Simulation summary

Within PBEsol, Cd5MgS4Se2 [Pmm2] is found to have a V/N of 25 Å³ per atom.

As measured, unstrained Ga2Se3 (β, Cc) has a band gap of 1.96 eV (300 K, indirect, electroabsorption). β-Ga2Se3 [Cc] (-0.8% biaxial strain in the (001) plane) was studied in HSE06, where its calculated electronic band gap equals 2.1 eV.

CrMo3Ru2 [R-3m] (biaxial ε_∥ = -1.2%, (11-20) plane) was studied in HSE06, where its frequency of the lowest Γ-point optical mode (negative values denote imaginary frequencies) equals 68.93 1/cm.

Within BLYP, KLi2As [R3m] (remark: without LO-TO splitting) is found to have a top zone-centre optical mode of 426 1/cm.

Al4P2AsSb [P3m1] (fixed Ga4P2AsSb cell) was studied in HSE06, where its calculated electronic band gap equals 1.1 eV.

Ta2PtPd [Cmmm] was studied in PET-MAD-S 1.6 (machine-learned potential), where its G_H equals 96.22 GPa, its VRH Young's modulus equals 252.0 GPa, its ν (Hill average) equals 0.309, its longitudinal wave velocity of the polycrystalline aggregate equals 4.518 km/s, its shear sound speed (polycrystalline) equals 2.374 km/s and its Debye temperature derived from elastic moduli equals 312.8 K.

Within r²SCAN, Cu3AsS4 [P-43m] (remark: without LO-TO splitting) is found to have a top zone-centre optical mode of 325 1/cm.

Ag2CdSnS4 [Pm] was studied in HISS, where its calculated electronic band gap equals 1.0 eV.